Formula & Space group & System & Method & Remark & Formation enthalpy [eV] \\
\hline
MgY$_{3}$Pd$_{2}$CuAl$_{2}$ & Amm2, orthorhombic & neutral v$_\text{Y}$ defect (site 2 of 2), 36-atom cell, from the pure elements & PBEsol & - & 3.18 \\
Ru$_{6}$IrAg & P4/mmm, tetragonal & neutral v$_\text{Ag}$ defect, 32-atom cell, from the pure elements & AM05 & doubtful: it includes the strain energy of another functional's geometry & 1.93 \\
NbNiSi$_{2}$ & P4/nmm, tetragonal & neutral Si$_\text{Nb}$ defect, 32-atom cell, from the pure elements & PBEsol & - & 3.96 \\
BaSrMg$_{2}$Si$_{2}$ & P4mm, tetragonal & neutral v$_\text{Ba}$ defect, 24-atom cell, from the pure elements & HSE06 & doubtful: it includes the strain energy of another functional's geometry & 3.01 \\
cadmium sulfide & R3m, rhombohedral & neutral v$_\text{S}$ defect (site 3 of 4), 32-atom cell, Cd-rich & r2SCAN & - & 1.44 \\
Pb8S3Se3Te2 & Pm & neutral Pb vacancy (site 3 of 8), 32-atom cell, from the pure elements & r²SCAN+rVV10 & - & 2.42 \\
Hf3Ti2N5 & I4/mmm & neutral Hf vacancy (site 2 of 2), 50-atom cell, from the pure elements & r2SCAN & - & 1.90 \\
Tl3BO3 & P63/m & neutral O vacancy, 28-atom cell, from the pure elements & HSE06 & doubtful: it includes the strain energy of another functional's geometry & 4.81 \\
KLaFe2O6 & P4/mmm & neutral O vacancy (site 2 of 3), 40-atom cell, from the pure elements & MS1 & doubtful: it includes the strain energy of another functional's geometry & 1.58 \\
VNbCSn & P$\bar{6}$m2, hexagonal & neutral Va$_\text{Nb}$ defect, 32-atom cell, from the pure elements & r²SCAN+rVV10 & doubtful: it includes the strain energy of another functional's geometry & 2.73 \\
Ba$_{2}$SrPd$_{9}$ & C2/m, monoclinic & neutral Ba$_\text{i}$ defect, 36-atom cell, from the pure elements & PET-OMat-S (machine-learned potential) & - & 2.12 \\
Cd$_{5}$Zn$_{3}$Se$_{6}$Te$_{2}$ & R3m, rhombohedral & neutral Te$_\text{i}$ defect, 48-atom cell, from the pure elements & rev-vdW-DF2 & doubtful: it includes the strain energy of another functional's geometry & 1.76 \\
TaNbMo2C3 & R3m & neutral Nb vacancy, 28-atom cell, from the pure elements & r2SCAN & - & 3.94 \\
BaMg$_{9}$Al$_{3}$ & P$\bar{1}$, triclinic & neutral Mg$_\text{i}$ defect, 26-atom cell, from the pure elements & PET-OMAD-S (machine-learned potential) & - & 1.53 \\
Cd6S4SeTe & R3 & neutral Cd vacancy (next to 4 S), 24-atom cell, from the pure elements & PBEsol & - & 3.74 \\
Ta$_{5}$Nb$_{2}$MoC$_{8}$ & C2/m, monoclinic & neutral B$_\text{i}$ defect, 32-atom cell, from the pure elements & r²SCAN+SOC & doubtful: it includes the strain energy of another functional's geometry & 2.93 \\